Formula	Symmetry	Method	Result
CaYRh	I4mm, No. 107	r²SCAN+rVV10	interband ε2 (3 eV) 7.3; interband ε2 (5 eV) 6.3
Rb<sub>4</sub>CaMn<sub>3</sub>F<sub>12</sub>	Im-3m, No. 229	r²SCAN+U	volume 16 Å³ per atom